First-principles data

formula; symmetry; case; method; remark; smallest-magnitude principal value of the ¹⁷⁷Hf hyperfine tensor [MHz]; hafnium-177 hyperfine interaction tensor eigenvalue with the middle absolute value [MHz]; hafnium-177 hyperfine interaction tensor eigenvalue farthest from zero [MHz]
monoclinic HfO2; P21/c; F on O's site next to Y on Hf's site, charge -1, spin 1/2, on the O site with 3 Hf at a mean 2.08 Å, about C1 symmetry, nucleus: Hf with 7 O at 2.04 to 2.26 Å, 5.65 Å from the atom with the most spin; HSE; "hardly checked against measurements for such a metal; the orbital term is left out, and may be large; the isotropic part lacks core polarization"; 16.9; 18.0; 18.4